crystal & symmetry & system & method & remark & result \\
\hline
reaction of H$_{3}$PO$_{4}$ with SiF$_{3}$–OSi(OH)$_{3}$ (model compound for SiO$_{2}$) that cleaves the Si–O linkage in aqueous solution & - & 2 extra explicit H2O, [etchant] = 1 M, associative alternative to the lowest pathway found & ωB97M-V/SMD//B3LYP-D4 & this method missed its lab check & Gibbs energy barrier at 25 °C (largest rise from the reactants or any minimum reached first) 56.0 kJ/mol \\
amorphous In-Zn oxide (In:Zn = 5:1) & - & O atom (neighbours Zn at 1.97 Å (which has 4 O), In at 2.12 Å (6 O), In at 2.21 Å (6 O), In at 2.29 Å (3 O); 3.16 Å from the defect) at an O vacancy (charge 0; the missing O was bonded to 3 In; nearest metals In at 1.6 Å, In at 1.9 Å, In at 2.1 Å, In at 3.6 Å and In at 3.6 Å), 1 eV broadening, energy scale calibrated to ZnO's measured peak & r2SCAN with half a core hole & such values missed their lab check; a learned potential made the glass & onset of the O K-edge absorption (where the cross-section reaches 0.25 Mb) 531.61 eV; centroid of the O K-edge absorption (over 528 to 548 eV) 538.03 eV; peak energy of the O K-edge absorption (the only peak) 535.3 eV \\
bare In$_{0.5}$Ga$_{0.5}$As(110) surface & - & surface Ga atom (bonded to 3 As, and to O of the adsorbate; 0.6 Å below the adsorbate-free surface's top heavy atom) beside intact adsorbed H2O, at a coverage of 0.69/nm² & r2SCAN+rVV10 & the alloy is an ordered stand-in & shortest bond length Ga-As 2.45 Å; longest bond length Ga-As 2.46 Å; bond length Ga-O (to the adsorbate) 2.14 Å \\
TiCpCl3 adsorbed on Si-terminated C54-TiSi2(111) precovered with 17.6 Ti per nm² & - & surface cell area 1.36 nm² & r2SCAN+rVV10//rev-vdW-DF2 & the same calculation in rev-vdW-DF2 missed its lab check on clean surfaces; the program warned about an electronic state; an adsorbed state may be short-lived; it may split as it lands; it binds differently on the clean surface & change in adsorption energy from the clean surface (positive if weaker) -4.07 eV \\
N_O near the a-HfO$_{2}$/a-InGaZn$_{4}$O$_{7}$ interface & - & site with 1 Ga and 2 Zn neighbors in amorphous InGaZn$_{4}$O$_{7}$, 4.0 Å away from interface 2 & DFT-r2SCAN & one site in one model; a metastable level in HSE06; the glass itself may hold the carrier; the same calculation in HSE06 missed its lab check & transition level above valence band of amorphous InGaZn4O7 (+1/0) 0.76 eV \\
a-Ga$_{2}$O$_{3}$ & - & O atom (bonded to 3 Ga; 3.84 Å from the defect) at interstitial H (charge -1; as a hydroxyl; nearest metals Ga at 2.4 Å, Ga at 2.5 Å, Ga at 2.7 Å, Ga at 3.3 Å and Ga at 3.3 Å) & DFT-r2SCAN & not checked against measurements; a learned potential made the glass; metals trap two of the electrons; includes a lasting rearrangement of the glass; without the cell's charged background, about 0.2 eV higher per unit of positive charge; with the core hole its sign may differ & initial-state O 1s binding-energy shift (relative to its element's mean in the defect-free film) 0.20 eV; initial-state O 1s binding-energy shift (relative to the same atom without the defect) 0.10 eV \\
wurtzite ZnO & P6$_{3}$mc & Ag$_\text{Zn}$-Al$_\text{Zn}$ pair, defect charge 0, C1 point symmetry & PBEsol at r2SCAN's lattice & - & mean distance from Al to 4 O neighbours (for the defect's Al) 1.794 Å \\
cubic dysprosium sesquioxide & Ia-3, no. 206 & nickel-on-dysprosium substitution, lattice site of multiplicity 8 and Wyckoff letter a, bonded to 6 O, bond lengths averaging 2.28 Å & DD-RSH-CAM & a further charge may be stable; this method missed its lab check & highest stable charge 1 e; lowest stable charge -1 e \\
amorphous InGaZnO_x (In/Ga/Zn molar ratio 2/3/1) & - & O atom (bonded to 2 In and 1 Ga; 2.17 Å from the defect) at an O vacancy holding two H (charge +2; as one H on metal and a hydroxyl; the missing O was bonded to 2 In and 1 Ga; nearest metals Ga at 1.8 Å, In at 2.1 Å, In at 2.5 Å, Ga at 2.9 Å and Zn at 3.1 Å) & DFT-r2SCAN & not checked against measurements; a learned potential made the glass; without the cell's charged background, about 0.2 eV higher per unit of positive charge; with the core hole its sign may differ & initial-state O 1s binding-energy shift (relative to its element's mean in the defect-free film) -0.30 eV; initial-state O 1s binding-energy shift (relative to the same atom without the defect) 0.13 eV \\
crystalline InAlP$_{2}$ (P-4m2) with 6.8×10²⁰ cm⁻³ of C impurities at 6.25% In-site occupancy & - & ordered alloy, neutral dopant supercell, cell not relaxed after doping (undoped r2SCAN lattice), m site, no spin-orbit & LAK on r2SCAN geometries & not checked against measurements; another form is close in energy, and other methods may prefer it & magnetic moment per dopant 1 μB; magnetic moment on C 0.37 μB; magnetic moment on C's neighbors 0.03 μB \\
amorphous Si$_{3}$N$_{4}$ slab terminated by NH$_{2}$ (4.3 nm⁻²) and NH (4.3 nm⁻²) & - & C atom (in C5HF6O2, which has no bond to the surface; bonded to O and 2 C; one of 2 alike) of reacted hexafluoroacetylacetone (enol) (split into C5HF6O2 (with no bond to the surface) and H (on N)), at a coverage of 0.86/nm² & HSE06 ΔSCF on r2SCAN+rVV10 geometries & not checked against measurements; one small patch, and a learned potential made the glass; the surface is metastable, as it has a lower form; other products may be lower; less sure, as electrons probably drifted into a level that the hole pulls down & core-level C 1s binding-energy shift (relative to C bonded to O and 2 C in gaseous Hhfac, a mean over 2 such atoms) -3.21 eV \\
reaction AlH(CH3)2* → AlH(CH3)* + CH3* on Al-terminated γ-TiAl(110) precovered with 3.7 CH3CH(CH3)O per nm² & - & surface cell area 1.37 nm² & rev-vdW-DF2 & this method puts whole depositions too far uphill; an adsorbed state may be short-lived; the layer rearranges into a higher form than its reference, and a lower one may exist; the search may have missed a lower arrangement of the layer & reaction energy (each species adsorbed separately) -0.64 eV \\
O vacancy with added F near the interface of monoclinic HfO$_{2}$(001) on amorphous SiO$_{2}$ & - & 0.6 angstroms inside the SiO$_{2}$ (amorphous) from interface 1 & HISS & one site in one model; a metastable level in HSE06; includes a wider rearrangement of the stack; its depth differs with its charge; the same calculation in HSE06 missed its lab check & transition level above valence band of monoclinic HfO2 (0/-1) 5.41 eV \\
prereaction complex for gas-phase formation of Ni(OOH)Cl and HCl from NiCl$_{2}$ and H$_{2}$O$_{2}$ by protonolysis & - & spin multiplicity 3 & ωB97M-V//ωB97X-D3(BJ) & not checked against measurements & enthalpy at 298 K relative to the separated reactants -79.9 kJ/mol \\
AlN(0001) with 0.75 F per top-layer Al atom & - & surface Al atom (bonded to 3 N, and to C of the adsorbate; 1.7 Å below the adsorbate-free surface's top heavy atom) beside intact adsorbed InMe3, at a coverage of 1.00/nm² & HSE06 ΔSCF on r2SCAN+rVV10 geometries & its lab check passed, but had no case like this; the slab has an unscreened polarization field; partly dissociated, with a bond stretched by over 18%; the slab's own field lowers the top's lines by roughly 0.55 eV against the substrate's; at best metastable, as a reacted form is lower; a bond of the surface opens & core-level Al 2p3/2 binding-energy shift (relative to the substrate's own line) -0.71 eV \\
H$_{2}$* on Si-terminated tetragonal WSi$_{2}$(112) precovered with 12.1 Si*/nm² & - & surface cell area 1.24 nm² & RPBE//rev-vdW-DF2 & the same calculation in rev-vdW-DF2 missed its lab check on clean surfaces & adsorption energy (negative if bound) 0.04 eV; change in adsorption energy from the clean surface (positive if weaker) 0.02 eV \\
amorphous SiO$_{2}$ surface model (OH coverage = 4.1 nm⁻²) & - & band of the bend of OH bonded to Si (mixed with the motion of the slab's own bonds; the higher in wavenumber of 2 such; one mode per cell) at the reacting site before the step O-H* + SiH2I2 → O-SiH2I* + HI, cell area 1.5 nm² & rev-vdW-DF2 & such values missed their lab check in r2SCAN+rVV10; one small patch, and a learned potential made the glass; less sure, as it couples to atoms that were held & harmonic wavenumber 852 cm-1 \\
ZrC & Fm$\bar{3}$m & Pt$_\text{C}$, chemical potentials bounded by the elemental phases or spontaneous vacancy formation, competing compounds not considered & optB86b-vdW on r2SCAN geometries & not checked against measurements & solution energy (Zr-rich, Pt from bulk Pt) 2.21 eV; solution energy (C-rich, Pt from bulk Pt) 3.40 eV \\
single Co adatom on the Cu_0.75Ti_0.25 top layer of Cu(111) & - & - & transition-state theory on RPBE with r2SCAN+rVV10's prefactor & not checked against measurements; the search for paths was incomplete; the adatom is metastable, as it's lower once it enters or rearranges the surface; the program warned about an electronic state; functionals disagree on its spin; the added element's arrangement is assumed; the prefactor is assumed, and may be tenfold off & rate per path of exchange with a surface atom (25 °C) 10 s⁻¹; rate per path of exchange with a surface atom (100 °C) 2000 s⁻¹; rate per path of exchange with a surface atom (250 °C) 770000 s⁻¹; rate per path of exchange with a surface atom (400 °C) 2.1e+07 s⁻¹ \\
tetragonal rutile SnO$_{2}$ & - & Ca$_\text{Sn}$, ground-state structure at each charge state q & HSEsol & not checked against measurements & transition level above valence band (-1/-2) 1.07 eV; pressure coefficient of the transition level's height above the valence band (-1/-2) 0 meV/GPa; pressure coefficient of the transition level's depth below the conduction band (-1/-2) 54 meV/GPa \\
cyclo[CCHCHCHCHCH]/Mo$_{5}$Si$_{3}$(110) adsorption system (Si-terminated surface) & - & - & rev-vdW-DF2 & - & net Bader charge on the adsorbate -0.39 e; work function change on adsorption (one adsorbate per 1.01 nm²) -0.67 eV; highest harmonic wavenumber of the adsorbate 3095 cm-1 \\
amorphous Si2N2O with 1.7 NH2, 3.4 OH and 3.4 NH per nm² & - & reaction NH2* + H2O → OH* + NH3 (surface group's replacement), 1.18 nm² cell & r2SCAN+rVV10 & not checked against measurements; one patch of a glass that a learned potential made & adsorption energy before reaction (negative if bound) -0.92 eV; reaction energy (from the separated reactants to the separated products, at the best site found) -0.50 eV \\
Al(N(CH3)3) adsorbed on Rh(111) precovered with 9.9 AlCl per nm² & - & surface cell area 1.01 nm² & r2SCAN+rVV10//rev-vdW-DF2 & the same calculation in rev-vdW-DF2 missed its lab check on clean surfaces; the surface itself rearranges; the layer rearranges into a higher form than its reference, and a lower one may exist; an adsorbed state may be short-lived; the slab's lower magnetic state isn't used & formation energy (against Al(s), CH4(g), NH3(g) and H2(g)) 2.31 eV; change in adsorption energy from the clean surface (positive if weaker) 2.30 eV \\
CH$_{3}$-treated C dangling bond (Si3 back-bonded) near the SiO$_{2}$/4H-SiC interface on the polar faces & - & 0.9 Å inside 4H-SiC from interface 2, SiO$_{2}$/4H-SiC on the (000$\bar{1}$) C face & HISS & one site in one model; the site was built around H, so may be tight; a lower structure may be missing; its depth differs with its charge; not checked against measurements & binding energy (positive if bound) relative to a free CH3 radical (charge 0 before and after) 2.38 eV; binding energy (positive if bound) relative to a free CH3 radical (Fermi level at the VBM of 4H-SiC) 2.38 eV; binding energy (positive if bound) relative to a free CH3 radical (Fermi level at mid-gap of 4H-SiC) 2.38 eV; binding energy (positive if bound) relative to a free CH3 radical (Fermi level at the CBM of 4H-SiC) 0.97 eV \\
TiO$_{2}$ (amorphous) & - & reaction Ti-O + H2S → Ti-SH + H-O of one molecule with one Ti-O bond, post-reaction configuration for one typical 1.94 Å bond, original first shell of the attacked Ti: 6 O, of the leaving O: 3 Ti at 113° and 134° to the bond & r2SCAN+rVV10 & a learned potential made the glass; other bonds change too; the molecule splits at another bond first & distance from the attacked Ti to the leaving O 2.88 Å; distance from the attacked Ti to the molecule's S 2.65 Å; distance from the molecule's S to the transferred H 3.65 Å; distance from the leaving O to the transferred H 1.00 Å \\
an isolated pair of neutral La and Pb atoms & - & lowest electronic state found, classical scattering by the repulsive part of the potential, by centre-of-mass energy & scalar-relativistic CCSD(T) & not checked against measurements; less sure, as one determinant describes the pair poorly & momentum-transfer cross section (at 100 eV) 6.53 Å²; momentum-transfer cross section (at 300 eV) 4.14 Å²; momentum-transfer cross section (at 1000 eV) 2.38 Å²; momentum-transfer cross section (at 3000 eV) 1.33 Å² \\
hydroxylated m-HfO$_{2}$($\bar{1}$11) with 2.3 terminal and 2.3 bridging OH groups per nm² & - & band of the skeletal bend at C bonded to two C and N (mixed with the skeletal bend at CH bonded to two C; the 2nd highest in wavenumber of 3 such; one mode per cell) at the reacting site after the step OH* + aniline → NHPh* + H2O, cell area 1.3 nm² & rev-vdW-DF2 & not checked against measurements; the product may have lower forms & infrared intensity (per cell, field normal to the surface) 6.6 km/mol \\
organosilicate glass (SiCOH) with CH2 as a quarter of its bridges (modelled as Si32C16O48H32) & - & reaction Si-C + H2S → Si-SH + H-C of one molecule with one Si-C bond, mean over 3 typical bonds & rev-vdW-DF2 on r2SCAN+rVV10 geometries & barely checked against measurements; the glass is a bond-switching model; probably about 0.2 eV too low, to judge by coupled cluster on molecules & transition-state energy (relative to the free gas and the empty glass) 2.44 eV; activation barrier (from the molecule's lowest state beside the bond) 2.94 eV \\
monoclinic ZrO2 & P21/c & C on O's site next to Ge on Zr's site, charge +1, spin 1/2, on the O site with 4 Zr at a mean 2.21 Å, about C1 symmetry, nucleus: Ge with 3 O at 1.78 to 1.81 Å and 1 C at 1.90 Å, part of the defect, 1.9 Å from the atom with the most spin & PBEsol on HSE06 geometries & this charge is never the stable one & quadrupole coupling eQVzz/h of ⁷³Ge 71.5 MHz; net spin on the atom (in its Voronoi cell) 0.014 electrons \\
SiH3SiH2SiH2 adsorbed on Si-terminated tetragonal MoSi2(112) precovered with 14.5 F per nm² & - & 1.24 nm² cell & RPBE//rev-vdW-DF2 & the same calculation in rev-vdW-DF2 missed its lab check on clean surfaces; the surface itself rearranges; the layer rearranges into a higher form than its reference, and a lower one may exist; the layer has a lower arrangement that the search missed; may include a further rebuilding of the surface & formation energy (against SiH4(g) and H2(g)) 1.37 eV; change in adsorption energy from the clean surface (positive if weaker) 1.56 eV \\
SiHCl3 adsorbed on Si-terminated IrSi(011) (axes b < a < c) precovered with 7.6 Cl per nm² & - & 1.57 nm² cell & rev-vdW-DF2 & - & net Bader charge on the adsorbate 0.01 e; work function change on adsorption 0.15 eV; highest harmonic wavenumber of the adsorbate 2254 cm-1 \\
RhSi & Pnma & Al on Si's site, rich limits set by the pure elements or spontaneous vacancies, ignoring other compounds & DFT-r2SCAN & not checked against measurements & solution energy (Rh-rich, Al from bulk Al) -1.53 eV; solution energy (Si-rich, Al from bulk Al) 0.16 eV \\